cubic GaPbBi2 intermetallic (space group Fm-3m)
functional: DFT (r2SCAN)
remark: doubtful
density of states N(E) averaged over approximately EF ± 0.2 eV: 0.649 states/eV per atom
average electron speed at the Fermi level: 9.569 10⁵ m/s